Simulation summary

With PET-MAD-S 1.6 (machine-learned potential), we obtain for the Nᵢ[0] defect in HfBe₂ in P6/mmm, no. 191 (hafnium-rich, 36 atoms/cell) an E_form of -1.9 eV.